Calculated properties

Pd5Ni(101) surface (P4/mmm), 5.3 Å thin film by WC (remark: doubtful: it includes the strain energy of another functional's geometry) => surface energy γ 2.1 J m-2